Simulation summary

ScRhNiCu (space group F4̄3m); PBEsol; formation energy per atom -0.38 eV atom⁻¹
B₄AlN₂As₃ (space group R3m); SCAN+rVV10 (remark: doubtful: it includes the strain energy of another functional's geometry); formation energy per atom -0.30 eV atom⁻¹
ScRu₆P₄ (space group P6̄m2); PBEsol; formation energy per atom -0.80 eV atom⁻¹
Al₂PBi (space group I4̄2d); r²SCAN; formation energy per atom -0.32 eV atom⁻¹
CuGePO (space group R3m); PBEsol; formation energy per atom -0.42 eV atom⁻¹
BaFe₂C₂ (space group I4/mmm); revTPSS (remark: doubtful: it includes the strain energy of another functional's geometry); formation energy per atom -0.07 eV atom⁻¹
BeMgSn2Sb4 (space group I-42m); SCAN; formation energy per atom -0.06 eV atom⁻¹
Co₄Al₃Ge (space group Pmmm); PET-OMat-S (machine-learned potential); formation energy per atom -0.48 eV atom⁻¹